{"formula": "Al(OEt)3 adsorbed on bare Cu(111)", "case": "0.67 intact molecules per nm²", "xc": "r²SCAN+rVV10", "shortest Al-Cu bond length between adsorbate and surface [Å]": 2.46, "shortest O-Cu bond length between adsorbate and surface [Å]": 2.08, "largest Δd(Al-O) on adsorption [Å]": 0.086, "largest Δd(C-O) on adsorption [Å]": 0.019, "largest Δd(C-H) on adsorption [Å]": 0.014}